Simulation summary

compound & space group & method & density of states within about 0.2 eV of the Fermi level [states/eV per atom] \\
\hline
tetragonal ZnSc2CSn & P4/mmm & HSE06 & 0.100 \\